MoGeSi (space group I4mm), (100) surface, 4.9 Å film
functional: PET-OMat-S (machine-learned potential)
surface formation energy: 1.99 J m⁻²

B2 TiCo, (110) slab, 4.2 Å film
functional: GGA-PBE
magnetic moment per atom: 0.00 μ_B/atom

Bi2Sb2Se3Te3 (space group Cm), neutral vacant Se site (site 2 of 3), 30-atom cell
functional: HSE
calculated largest spacing between adjacent energy levels near the Fermi level: 0.557 eV
calculated gap between the highest occupied and lowest unoccupied levels: 0.557 eV

beta-nickel monoaluminide, neutral N at an interstitial site, 32-atom cell, Al-rich
functional: optB86b-vdW
remark: doubtful: it includes the strain energy of another functional's geometry
E_f: 1.52 eV

M'-YTaO4 (space group P2/c), neutral Li interstitial, 24-atom cell
functional: RPBE
remark: doubtful
net magnetic moment of the simulation cell (spin only): 1 μ_B

Hf3ZrSe4Te4, sheet
functional: GGA-PBE
electron work function: 4.79 eV

KNaLi2Se2 (space group P4mm)
functional: PW91
calculated largest spacing between adjacent energy levels near the Fermi level: 2.202 eV
calculated gap between the highest occupied and lowest unoccupied levels: 2.202 eV

NiSbSe (space group P213)
functional: GGA-PBE
remark: doubtful: it includes the strain energy of another functional's geometry
formation energy from the elements: -0.29 eV atom⁻¹

Zn2Cd3S4Te (space group I-4m2)
functional: LDA
remark: doubtful: it includes the strain energy of another functional's geometry
formation energy from the elements: -0.65 eV atom⁻¹

SrH2 (space group Fm-3m), (111) surface, 6.8 Å film
functional: HSE06@PBE
calculated band gap: 3.13 eV

δ′-LiAl3 (space group Pm-3m)
functional: PBE+D3
mean density of states in a window of roughly ±0.2 eV centred on EF: 0.310 states/eV per atom
average vF: 12.15 10⁵ m/s

pyrite-type CdS2, (001) slab, 9.4 Å film
functional: GGA-PBEsol
average nearest-neighbor distance ⟨dNN⟩: 2.265 angstrom
slab thickness between the outermost nuclei: 7.717 angstrom
shortest interatomic distance d_min: 2.079 angstrom

NiAs-type magnesium telluride (space group P63/mmc), (10-10) slab, 18.3 Å film
functional: LDA
CBM depth below vacuum: 4.72 eV

C11b tungsten silicide, (001) slab, 11.7 Å film
functional: LDA
mean density of states in a window of roughly ±0.2 eV centred on EF: 0.508 states/eV per atom

Hf2N2S (space group P63/mmc), (11-20) slab, 3.6 Å film
functional: GGA-PBEsol
ionization energy: 5.50 eV

CsMn2P2 (space group I4/mmm), (101) surface, 7.3 Å film
functional: revPBE
remark: doubtful: it includes the strain energy of another functional's geometry
surface formation energy: 0.66 J m⁻²

manganese(II) metaphosphate (space group P-31m)
functional: GGA-PBEsol
maximum atom-resolved spin moment: 4.534 μ_B

Ga3AlN4 (space group Cm), (010) slab, 8.0 Å film
functional: HSE06@PBE
ionization energy: 6.62 eV

RuRhAl2 (space group P4/mmm), (110) surface, 10.5 Å film
functional: GGA-PBEsol
average nearest-neighbor distance ⟨dNN⟩: 2.548 angstrom
slab thickness between the outermost nuclei: 8.408 angstrom
shortest interatomic distance d_min: 2.518 angstrom

Ta5NbC6 (space group P2/m), Hf replacing Ta (site 3 of 3), 1 in 10
functional: GGA-PBE
substitution energy: -0.91 eV

CaCoAuAl9 (space group P-6m2)
functional: GGA-PBEsol
lattice parameter a: 8.041 angstrom
c-axis lattice parameter: 3.878 angstrom

hexagonal cadmium(II) selenide, (10-10) slab, 14.9 Å film
functional: HSE06@PBE
calculated direct gap Eg,dir: 1.805 eV
measured: bulk CdSe (P63mc): band gap = 1.7 eV (300 K)

L12 HfRh3, (111) slab, 11.2 Å film
functional: r2SCAN+D3(BJ)
electron work function: 4.54 eV

Cd4ZnHgTe6 (space group Pm)
functional: r²SCAN
avg. distance from Hg to its 4 NNs: 2.836 angstrom
avg. distance from Zn to its 4 NNs: 2.692 angstrom

MgCd2ZnS2O2 (space group Amm2), P replacing S (next to 2 Zn), 1 in 8
functional: HSE
calculated largest spacing between adjacent energy levels near the Fermi level: 1.315 eV
calculated gap between the highest occupied and lowest unoccupied levels: 0.000 eV
net magnetic moment of the simulation cell (spin only): 1 μ_B
maximum atom-resolved spin moment: 0.293 μ_B

FeCo2 (space group P-6m2), (11-20) surface, 3.7 Å film
functional: GGA-PBEsol
surface formation energy: 2.73 J m⁻²

CaMn2Ge2 (space group I4/mmm), (100) slab, 3.9 Å film
functional: LDA
magnetic moment per atom: 1.29 μ_B/atom

In2GaAl3N6 (space group Cm), Ge replacing Al (site 1 of 3), 1 in 9
functional: GGA-PBE
substitution energy: 3.51 eV

Mo2Co (space group I4/mcm), (101) slab, 3.7 Å film
functional: GGA-PBEsol
electron work function: 4.48 eV

BiTeI (space group P63mc), sheet, 4 layers
functional: r2SCAN+D3(BJ)
remark: doubtful
CBM depth below vacuum: 3.87 eV

zinc germanium dinitride (space group R3m), (11-20) slab, 6.4 Å film
functional: PET-OMat-S+D3(BJ) (machine-learned potential)
surface formation energy: 1.52 J m⁻²

BaPbZrSnO6 (space group F-43m)
functional: SevenNet-l3i5 (machine-learned potential)
average volume per atom: 14.8 A^3/atom